formula & symmetry & system & method & result \\
\hline
delafossite PdCoO2 & R-3m, No. 166 & +2% uniaxial deformation along [0001] & r2SCAN & average transverse strain -0.538 % \\
Mg7S5Se2 & R-3m, No. 166 & (0001) biaxial strain, ε = -2.4% & r2SCAN & electron band mass 0.34 m_0 \\